DFT results

compound, space group, case, theory, remark, result
NiAs-type cobalt monoantimonide, -, -, r²SCAN+rVV10, -, mean density of states in a window of roughly ±0.4 eV centred on EF 0.657 states/eV per atom
intermetallic Pd5Sn7, "I4mm, tetragonal", "In_Sn center (site 2 of 3), on 1 of 21 sublattice sites", HSE06, -, mean density of states in a window of roughly ±0.4 eV centred on EF 0.282 states/eV per atom
Ti6GaSi, P-6m2, "neutral Ti vacancy (site 1 of 2), 24-atom cell", HSE06, -, mean density of states in a window of roughly ±0.4 eV centred on EF 0.625 states/eV per atom
intermetallic Au12CuIn3, "P4/mmm, tetragonal", "neutral V_Au center (site 2 of 5), 32 atoms per supercell", WC, -, mean density of states in a window of roughly ±0.4 eV centred on EF 0.328 states/eV per atom
intermetallic Ag4Al7, "P1, triclinic", "neutral V_Ag center (site 4 of 4), 33 atoms per supercell", PBEsol, -, mean density of states in a window of roughly ±0.4 eV centred on EF 0.334 states/eV per atom
TaSn4Se10 (tantalum tin selenide), "P-3m1, trigonal", "neutral V_Se center (site 4 of 5), 45 atoms per supercell", rVV10, "doubtful: the cells may differ in a second way, such as a distortion that only some of them made, so their differences needn't come from the stated change", mean density of states in a window of roughly ±0.4 eV centred on EF 0.224 states/eV per atom
intermetallic CrAl3, "I4/mmm, tetragonal", "W_Cr center, on 1 of 8 sublattice sites", WC, -, mean density of states in a window of roughly ±0.4 eV centred on EF 0.415 states/eV per atom; spin polarization ratio near the Fermi energy -3.30 %; net spin magnetization integrated over the cell 0.904 μ_B; maximum local spin moment 2.134 μ_B
Ba2Cu4SnSb3 (barium copper tin antimonide), "P-4m2, tetragonal", "neutral V_Sb center (5-fold site), 30 atoms per supercell", HSE06, -, mean density of states in a window of roughly ±0.4 eV centred on EF 0.297 states/eV per atom